First-principles data

InAl2As3 in No. 9 by r2SCAN+rVV10 -> net magnetization 0.00 Bohr magnetons per atom
LaPdSb in No. 194 by r2SCAN+rVV10 -> net magnetization 0.00 Bohr magnetons per atom
TiTaTe4 in No. 10 by r2SCAN+rVV10 -> net magnetization 0.00 Bohr magnetons per atom
CaLaAlGeN4 in No. 82 by DFT-HSE06 -> net magnetization 0.00 Bohr magnetons per atom